| Compound | Symmetry | Case | Method | Remark | Result | expt. |
|---|---|---|---|---|---|---|
| ordered Mg0.75Cd0.25Te | P-43m, #215 | Cd-on-Mg antisite, growth conditions most conducive to defect formation | r2SCAN+rVV10 with HSE06 band edges | - | energy of formation for net charge +2 with the electron chemical potential at the VBM 0.61 eV; energy of formation for net charge 0 with the electron chemical potential at the VBM 0.01 eV | - |
| (110)-oriented Cu2Al2Te3Se surface | C2, #5 | terminated by Te over Al, from the bulk band edges | HSE06 | - | E_vac − E_CBM 3.6 eV | - |
| CuSO4 | P2_1/m, #11 | - | HSE06 | - | theoretical electronic band gap of a single layer 4.02 eV | - |
| ordered Hf0.5Zr0.5O2 | Pc, #7 | Ti atom occupying a Hf lattice site paired with a La atom occupying a Hf lattice site, ordered alloy structure | PBE0 | the host may rearrange around La_Hf–Ti_Hf(+1); the host may rearrange around La_Hf–Ti_Hf(+2) | double donor level (+/2+) above Ev 0.88 eV | - |
| magnetite (Fe3O4) | - | - | r²SCAN | - | ΔHf -1.6 eV atom⁻¹ | formation enthalpy = -1118.4 kJ/mol, or -1.6559 eV/atom (magnetite, 298.15 K) |
| CaZn2Sb2 | P-3m1, #164 | Co atom occupying a Zn lattice site, growth conditions most conducive to defect formation | r2SCAN+rVV10 with HSE06 band edges | further charges may be stable | formation energy for EF in the middle of the band gap 0.63 eV | - |
| TlI | Cmcm | (111) surface, ending in Tl over I, from the bulk band edges | HSE06 | - | ionization potential 5.8 eV | TlI (Cmcm): ionisation energy = 5.6 eV (photoelectric emission) |
| olivine-type Mg2SiSe4 | - | interstitial H | HSE06 | - | transition level (−/+) above Ev 1.67 eV; transition level (−/+) below Ec 1.40 eV | - |
| (100)-oriented Cd2Sn2SbP3 surface | C2, #5 | terminated by half a layer of P over Cd, from the bulk band edges | r2SCAN+rVV10 | - | ionization potential 5.2 eV | - |
| MgGa4O7 | C2/c, #15 | N atom occupying an O lattice site, 8f site at (0.2, 0.44, 0.06) | HSE06 | further charges may be stable | acceptor level (−/0) above Ev 2.28 eV; acceptor level (−/0) below Ec 2.22 eV | - |
| monoclinic HfO2 | P2_1/c, #14 | Sn atom occupying a Hf lattice site paired with a Ba atom occupying a Hf lattice site | HSE06 | the host may rearrange around Ba_Hf–Sn_Hf(0) | acceptor level (−/0) above Ev 1.69 eV; acceptor level (−/0) below Ec 3.99 eV | - |
| (10-1)-oriented Sr2VO(PO4)2 surface | Cc, #9 | terminated by 2 O over O, from the bulk band edges | r2SCAN+U | - | E_vac − E_CBM 4.5 eV | - |
| monoclinic ZrO2 | P2_1/c, #14 | vacancy on the Zr sublattice paired with a Ti atom occupying a Zr lattice site | r²SCAN | some electrons of Ti_Zr–v_Zr(-5) may be the host's own; Ti_Zr–v_Zr(-5) may not be converged; Ti_Zr–v_Zr can rearrange into a lower defect | transition level (5−/4−) above Ev 4.28 eV | - |
| (001)-oriented AgV3O8 surface | P2_1/m, #11 | terminated by O over V, from the bulk band edges | HSE06 | - | E_vac − E_CBM 6.4 eV | - |
| Mg2SnGeP4 | I-4, #82 | vacancy on the Ge sublattice, growth conditions most conducive to defect formation | r2SCAN with HSE06 band edges | - | energy of formation for net charge -3 with the electron chemical potential at the VBM 8.18 eV; energy of formation for net charge -4 with the electron chemical potential at the VBM 10.98 eV | - |
| C6H5Cu2N5 | P21/c | S on N's site, site 4e at 0.29 0.06 0.78 | r2SCAN+rVV10 with HSE06 band edges | further charges may be stable | zero-phonon line for electron capture in charge state +1 1.58 eV; relaxation energy E_rel (electron capture, initial charge +1) 0.17 eV; avg. phonon energy (e⁻ capture at q = +1) 80 meV; classical CC-diagram barrier to nonradiative electron trapping by a defect of charge +1 2.98 eV; Eem (radiative e⁻ capture, initial charge +1) 1.41 eV; emission FWHM at 300 K for electron capture in charge state +1 0.28 eV | - |
| Sr3Ge2B6O16 | P-1 | interstitial H, in the growth that favours it most | r2SCAN with HSE06 band edges | - | energy of formation for net charge +1 with the electron chemical potential at the VBM -1.78 eV; energy of formation for net charge -1 with the electron chemical potential at the VBM 5.84 eV | - |
| ZrS3 | Cmcm, #63 | Br atom occupying a S lattice site, 4c site at fractional coordinates (0, 0.72, 0.25), growth optimized for forming this defect | r2SCAN+rVV10 with HSE06 band edges | - | energy of formation for net charge +1 with the electron chemical potential at the VBM 0.07 eV; energy of formation for net charge -1 with the electron chemical potential at the VBM 2.98 eV | - |
| (10-14)-oriented ScTiN2 surface | R-3m, #166 | terminated by ScTiN2 over ScTiN2 | r²SCAN | - | azimuthally averaged tensile surface stress 3.5 N/m | - |
| beta-NaFeO2-type ZnGeN2 | - | Zn-on-Ge antisite, host decomposition products as atomic reservoirs | r2SCAN with HSE06 band edges | - | formation energy for EF in the middle of the band gap 3.22 eV | - |
| wurtzite GaN | P6_3mc, #186 | Fe atom occupying a Ga lattice site paired with a Cd atom occupying a Ga lattice site | HSE06 | - | binding energy Eb (p-type limit, EF = Ev, energy cost of separating the pair) 0.39 eV; binding energy Eb (EF = Ev + Eg/2, energy cost of separating the pair) 0.07 eV; binding energy Eb (n-type limit, EF = Ec, energy cost of separating the pair) -0.37 eV; binding energy Eb (neutral defects, energy cost of separating the pair) 0.35 eV | - |
| Ca6GaN5 | P6_3/mcm, #193 | interstitial H | r2SCAN with HSE06 band edges | further charges may be stable | transition level (−/+) above Ev 1.58 eV; transition level (−/+) below Ec 0.05 eV | - |
| LuV0.25Rh0.75O3 | Pnma | random alloy | r2SCAN+U | - | average V–O nearest-neighbor distance 2.00 Å; average Rh–O nearest-neighbor distance 2.05 Å | - |
| Dy3AgGeS7 | P63 | F on S's site, site 6c at 0.11 0.28 0.94 | r2SCAN with HSE06 band edges | - | number of unpaired electrons per defect of charge +1 0.00; number of unpaired electrons per defect of charge 0 1; number of unpaired electrons per defect of charge -1 0.00 | - |
| KSc2F7 | Cmmm | Zr on Sc's site | r2SCAN with HSE06 band edges | - | zero-phonon line (ZPL) for hole capture at q = 0 7.17 eV; Franck–Condon relaxation energy on hole trapping by the 0 charge state 1.05 eV; ⟨ħω⟩ (h⁺ capture, initial q = 0) 72 meV; lower limit on the Huang–Rhys factor for hole capture by a center of charge 0 14.7; classical energy barrier for hole capture by multiphonon emission at charge 0 8.89 eV; peak photon energy emitted if hole capture by the 0 charge state is radiative 6.12 eV | - |
| (011)-oriented LaYTe3 surface | Cmcm, #63 | terminated by Te over Te and Te | r2SCAN+rVV10 | - | E_surf 0.5 J/m² | - |
| (001)-oriented CuMg2(PO4)2 surface | P-1, #2 | terminated by O over O and Mg | r²SCAN | - | azimuthally averaged tensile surface stress 0.5 N/m | - |
| La3N2 | R-3m, #166 | - | r2SCAN+rVV10 | - | E_exfol 90.0 meV/Å²; E_exf per atom 211 meV per atom; E_exf (lower-energy stacking) 90.9 meV/Å²; N(EF) of the monolayer 0.70 per eV per atom; work function of the layer 3.64 eV | - |
| (110)-oriented rock salt TaC surface | - | terminated by TaC over TaC | r²SCAN | - | electron work function 4.0 eV | TaC (Fm-3m): work function = 3.7 eV (vacuum work function) |
| Cs2Bi2MnS5 | Pnma | (100) surface, ending in Cs over Cs and S, from the bulk band edges | r2SCAN+rVV10 | - | E_vac − E_CBM 0.7 eV | - |
| β-Si3N4 | - | interstitial O paired with a vacancy on the Si sublattice | PBE0 | v_Si–O_i(-4) may not be converged; v_Si–O_i can rearrange into a lower defect | transition level (4−/3−) above Ev 3.81 eV | - |
| (170)-oriented HfS3 surface | Cmcm, #63 | terminated by S over S, Hf, S, S, S, S, Hf, S and Hf | r2SCAN+rVV10 | - | azimuthally averaged tensile surface stress 0.2 N/m | - |